First-principles data

Crystal, Theory, Remark, Binding energy of the free neutral atom to the sheet (positive if bound) [eV]
Re adatom on free-standing monolayer 2H-WS2, r2SCAN+rVV10, the same atoms are lower as another defect; not checked against measurements, 1.18